Simulation summary

r2SCAN meta-GGA predicts that α-potassium hydrogen fluoride(1 0 0) (8.2 Å slab) has a calculated direct band gap of 7.751 eV.
DFT (PBEsol) predicts that Nb$_2$CO$_2$Se(1 0 0) [P2$_1$, no. 4] (10.9 Å slab) has a calculated VBM–CBM gap of 0.6 eV.
DFT (PBEsol) gives the (100) surface of IrCoSi2 [P21] (9.1 Å film) a work function of 4.9 eV.
SevenNet-0 (machine-learned potential) predicts that selenium-site sulfur in chalcopyrite silver gallium diselenide (on 1 of 16 sublattice sites) has a substitutional energy of -0.1 eV.
PBE+D3(BJ) gives HfSTe [P3m1, no. 156] an a-axis lattice constant of 3.741 Å, a c-axis length of 6.248 Å, a calculated density of 7.417 g/cc, a mean nearest-neighbour (NN) spacing of 2.651 Å and an average interlayer spacing of 6.247 Å.
DFT (PBEsol) predicts that a neutral oxygen vacancy in O'3-sodium nickelate (36-atom supercell) has a largest displacement of a host atom of 0.246 Å.
PW91 predicts that the (010) surface of CoAg2Cu [C2/m] (5.4 Å film) (remark: doubtful: it includes the strain energy of another functional's geometry) has a surface energy γ of 1.2 J/m².
HSE06@PBE gives Ga$_8$PAs$_6$Sb [Pmm2, no. 25] a calculated widest gap in the density of states around E$_F$ of 1.078 eV and a calculated electronic gap between occupied and empty levels of 1.078 eV.